amorphous InGaZnO_x (In/Ga/Zn molar ratio 1/1/4), Zn atom (bonded to 4 O at 1.91 to 2.03 Å), melt-quench model no. 3, without defects by HSE06 on r2SCAN geometries (remark: such values missed their lab check; a learned potential made the glass) -> nuclear quadrupole coupling constant C_Q of ⁶⁷Zn -22.0 MHz
4H-SiC (#186), Rh-on-C substitution, 4H structure, k site of the C sublattice, defect charge +1, 1e20 defects per cm³, phonon-carrier scattering excluded, isotropic average by r2SCAN + T-matrix and Boltzmann transport (remark: this method missed its lab check on dopants that give free carriers; the defect's scattering is probably a little low) -> lattice thermal conductivity κL at room temperature including only the force-constant perturbation of the defect 215 W/m·K
baddeleyite-type HfO2, N–vacancy pair moving on the O sublattice, path: the lowest for long-range travel along one line, charge +1 by r2SCAN (remark: not checked against measurements) -> diffusion barrier 2.31 eV
isolated V⁰–Rh⁰ atom pair, lowest-energy electronic solution found, head-on encounter, energy as ECM by scalar-relativistic r2SCAN (remark: not checked against measurements) -> distance of closest approach at 300 eV 0.800 Å, distance of closest approach at 1000 eV 0.595 Å, distance of closest approach at 3000 eV 0.4114 Å
isolated system of two neutral rubidium atoms, lowest electronic state found, relative to the separated-atom limit by scalar-relativistic r2SCAN (remark: not checked against measurements) -> interaction energy at a separation of 0.7 Å 691.3 eV, interaction energy at a separation of 0.8 Å 437.2 eV, interaction energy at a separation of 0.9 Å 291.5 eV, interaction energy at a separation of 1 Å 199.7 eV, interaction energy at a separation of 1.1 Å 139.2 eV, interaction energy at a separation of 1.2 Å 98.80 eV
β-Si3N4 (#176), O-on-N substitution, +1 charged defects on the threefold-axis N site (2c), 1×10^20 per cm³, phonon scattering by free carriers not included, mean over crystal directions by r2SCAN + T-matrix and Boltzmann transport (remark: this method missed its lab check on dopants that give free carriers; the defect's scattering is probably a little low; this method makes the pure crystal's conductivity far too high) -> 300 K thermal resistivity rise due to defects 0.47 m K/kW
Heusler LuCu2In, r2SCAN-relaxed structure by LAK -> product of bulk resistivity and electron mean free path, ρ₀λ, for constant mean free path 14.2 ×10⁻¹⁶ Ω m²
initially bare Pd(111), after adsorbing 7.6 H per nm², 0.79 nm² cell by r2SCAN+rVV10 (remark: its electronic state is in doubt; r2SCAN+rVV10's magnetism here may be an artefact) -> average Bader charge of added H at an fcc hollow site, bonded to 3 Pd -0.10 e, average d(H–Pd) (added H at fcc site, bound to 3 Pd) 1.793 Å
Mo_n cluster (n = 3) adsorbed on a 1T-phase PtSe2 monolayer, adsorption only, no surface reaction by rev-vdW-DF2 (remark: the same calculation in r2SCAN+rVV10 missed its lab check; rests on an intact structure that is metastable against reacting with the surface; a lower structure may have been missed; the flat form isn't level) -> energy of the heaped or upright form less the flat-lying form 0.42 eV
surface reaction cyclo[SiSiSi](ads) → SiSiSi(ads) on Ru(0001) by optB88-vdW//rev-vdW-DF2 (remark: not checked against measurements; an adsorbate's atoms are at most weakly bonded to each other) -> reaction energy for separately adsorbed reactants and products 0.16 eV
gamma-InSe (#160), Sb-on-Se substitution, lattice site of multiplicity 3 and Wyckoff letter a, bonded to 3 In, bond lengths averaging 2.65 Å by r2SCAN+rVV10 with HSE06 band edges (remark: this method missed its lab check) -> (0/−) CTL above the VBM 0.15 eV, (0/−) CTL below the CBM 1.00 eV
c-Si (Fd-3m) at a substitutional C doping level of 3.9×10²⁰ cm⁻³ (atomic fraction 0.781%), periodically doped with neutral impurities, r2SCAN cell parameters from before doping, excluding SOC by TASK on r2SCAN geometries (remark: not checked against measurements) -> doping-induced valence band edge shift (aligned at the host cores) 0.000 eV, Bloch character retained by the valence band edge 98 %, carbon character of the valence band edge 0.7 %, dopant-induced CB edge shift (host-core reference) -0.007 eV, unfolded spectral weight of the conduction band minimum 94 %, CBM weight on C 1.5 %
electron-induced cleavage of a free Ru(CO)3(NH3) molecule into neutral Ru(CO)3, the NH3⁺ fragment ion and 2 outgoing electrons by r2SCAN-D4//ωB97X-D3(BJ) (remark: not checked against measurements) -> thermochemical onset at 0 K 11.43 eV
isolated Pd⁰–Te⁰ atom pair, lab energies for Te on stationary Pd, classical scattering off the repulsive wall of the lowest electronic state found by scalar-relativistic r2SCAN (remark: not checked against measurements) -> elastic stopping cross section at 220 eV 580 eV Å², elastic stopping cross section at 660 eV 1150 eV Å², elastic stopping cross section at 2199 eV 2160 eV Å², elastic stopping cross section at 6597 eV 3540 eV Å²
gas-phase negative ion formation via e⁻ + TeO2Br → TeOBr + O⁻ by B2GP-PLYP-D3(BJ)//ωB97X-D3(BJ) (remark: not checked against measurements) -> thermochemical onset at 0 K 0.98 eV
reduced-density amorphous InGaZnO4 (ρ = 5.53 g cm⁻³), In atom (bonded to 5 O; 3.64 Å from the defect) at interstitial H (charge +1; as a hydroxyl; nearest metals Ga at 2.3 Å, Zn at 2.6 Å, Zn at 2.9 Å, Zn at 3.6 Å and Zn at 3.6 Å) by r2SCAN (remark: not checked against measurements; a learned potential made the glass; includes a lasting rearrangement of the glass; without the cell's charged background, about 0.2 eV higher per unit of positive charge; with the core hole its sign may differ) -> initial-state indium 1s core-electron binding energy minus its mean value in the film without defects -0.19 eV, initial-state In 1s core-level binding energy shift relative to the same atom in the defect-free structure -0.05 eV
Cl substituting for S in an isolated 2H-MoS2 monolayer biaxially compressed by 2% by HSE06 (remark: the spin is unsure; such sites, shapes and spins missed their lab check) -> μ_spin, net, at charge -1 2 Bohr magnetons
threefold-coordinated Ga atom with one dangling bond and three N neighbours, near the interface between Si3N4 and the polar faces of GaN, 0.6 Å into the GaN from interface 1, the Ga face, (0001), of GaN against Si3N4, total charge 0, reaction: Ga-H + H′2 → Ga-H′ + HH′ by r2SCAN (remark: one path at one site in one model; only H's modes are counted; not checked against measurements) -> ZPE correction to the forward barrier (H) -0.065 eV, ZPE correction to Ea,fwd with D in place of H -0.046 eV, ΔZPE of the reverse barrier with hydrogen -0.064 eV, ZPE correction to the reverse activation energy (D) -0.046 eV, ΔE_ZPE (reaction, H) 0.000 eV, zero-point energy contribution to ΔE of reaction, with deuterium 0.000 eV
bixbyite In2O3 (#206), F interstitial next to a Ge-on-In substitution, charge 0, on the In site with 6 O at 2.18 Å, atom: Ge with 6 O at 1.84 to 1.98 Å, part of the defect by PBEsol ΔSCF on r2SCAN geometries (remark: such values missed their lab check) -> Ge 2p core-level shift with respect to Ge_In in the +1 charge state -0.43 eV
amorphous In-Ga-Zn oxide (In:Ga:Zn = 5:1:3), In atom (bonded to 5 O; 3.89 Å from the defect) at an O vacancy holding two H (charge +2; as one H on metal and a hydroxyl; the missing O was bonded to 2 In and 1 Zn; nearest metals In at 2.0 Å, In at 2.1 Å, Zn at 2.3 Å, In at 3.2 Å and Zn at 3.3 Å) by LAK on r2SCAN geometries (remark: such values missed their lab check, which had only other elements; a learned potential made the glass) -> C_Q (e²qQ/h) of ¹¹⁵In 151 MHz
zinc blende GaN doped with Zr on 12.5% of cation sites, charge-compensated by cation vacancies on 4.17% of cation sites, unstressed, disorder represented by a single Ga40Zr6N48 quasirandom cell by r2SCAN+rVV10 -> average Bader charge per Zr atom 2.33 e, average Bader charge per Ga atom 1.64 e, average Bader charge per N atom -1.66 e
bare molybdenum(110), reaction SiH3(NiPr2) → SiH2(NiPr2)* + H* (SiH3(NiPr2) = (diisopropylamino)silane) at a full inhibitor layer of (dimethylamino)trimethylsilane (bound by SiMe3(NMe2) → SiC5H14N* + ½ H2; 2.0 per nm²), supercell area of 1.54 nm² by rev-vdW-DF2//r2SCAN+rVV10 (remark: not checked against measurements; other bonds change too; the inhibitors move aside, over an unknown barrier) -> reaction energy from the separated reactants to the adsorbed products -2.65 eV
TaSi2 (P6222), Zn migration by the vacancy mechanism, on Si's site, paired with a vacancy of Si by PBEsol on r2SCAN geometries (remark: not checked against measurements; activation energies built on it missed their lab check) -> Em in the (001) plane 0.81 eV, upper bound on the 3D migration barrier 0.89 eV, maximum saddle-point energy of the dopant-moving jumps, with the lowest dopant–vacancy pair as zero 0.81 eV
Al_Zr–V_O complex at the 180° (100) domain wall in orthorhombic Pca2_1 ZrO2, with the tetragonal pattern reversed and the polar layers in register, charge +1, defect at (0, 0, 0) and (0.25, -0.25, 0.25) of the non-polar parent's cell, 3-fold O site, one defect per 51 Å² of wall by r2SCAN+rVV10 (remark: not checked against measurements; the defect changes its form as the wall passes; a layer can be half reversed, so the wall's places are only nominal; uncorrected for its images' field, which can attract the wall) -> binding energy of the defect to the domain wall, positive for attraction 0.987 eV
p(2×2) asymmetric-dimer reconstruction of bare Ge(100), etch step (*Ge)2(*GeCl)GeCl → the surface without it + GeCl2(g) (GeCl2 leaving, with its neighbour's Cl; once the site has reacted with 1 Cl2), cell area 1.28 nm² by rev-vdW-DF2//r2SCAN+rVV10 (remark: r2SCAN+rVV10 missed its lab check on desorption; for the first to leave a perfect terrace; other bonds change too) -> ΔEr for forming the separated products 2.98 eV, energy change on desorption of the gaseous product 1.35 eV
chain-C6(ad) → 2 CCC(ad) on iridium (111), chain-C6: a chain of bare carbon atoms by r2SCAN+rVV10//rev-vdW-DF2 (remark: not checked against measurements) -> reaction energy for separately adsorbed reactants and products 0.55 eV
gas-phase reaction TaCl2(NH2)3 → TaCl(NH2)3 + Cl by ωB97M-V//PBE0-D3(BJ) -> reaction enthalpy for bond cleavage at 298 K 410.7 kJ/mol, reaction Gibbs free energy at 298 K and 1 bar 364 kJ/mol, reaction Gibbs free energy at 500 K and 1 bar 333 kJ/mol, reaction Gibbs free energy at 700 K and 1 bar 302 kJ/mol
zinc-blende ZnSe (F-43m), interstitial H, with the pure elements as reservoirs by r2SCAN with HSE06 band edges (remark: not checked against measurements) -> E_form (EF at midgap) 1.32 eV, stable charge state q at midgap EF 1 e
Si, H interstitial next to substitutional C, charge 0, spin 1/2, about C3v symmetry, nucleus: Si with 4 Si at 2.35 to 2.37 Å, 3.86 Å from the atom with the most spin, mean of 6 alike by PBEsol on HSE06 geometries (remark: the isotropic part lacks core polarization) -> isotropic HFCC of ²⁹Si -6.52 MHz, anisotropic HF interaction constant b for ²⁹Si (defined by A∥ = a + 2b) -0.62 MHz
Si36N22C28H54 model of a-SiCN:H at 39 at% H, reaction Si-CH3 + CH3OH → Si-OCH3 + CH4 of one molecule with one Si-CH3 bond, minimum over the sampled bonds of this type by rev-vdW-DF2 on r2SCAN+rVV10 geometries (remark: the same calculation in r2SCAN+rVV10 missed its lab check on reaction energies; the glass is a bond-switching model) -> energy of reaction (referenced to the free gas and pristine glass, with the byproduct desorbed to the gas phase, negative when favorable) -1.46 eV
gas-phase dissociation i-C3F7OCH3 → (CF3)2CFOCH2 + H, parent molecule: heptafluoroisopropyl methyl ether by PBE0-D3(BJ)//ωB97X-D3(BJ) (remark: not checked against measurements) -> bond dissociation energy at 0 K 4.08 eV
Nb2SnC MAX phase (#194), r2SCAN-relaxed structure by LAK -> vF (Fermi-surface average) 7.20 ×10⁵ m/s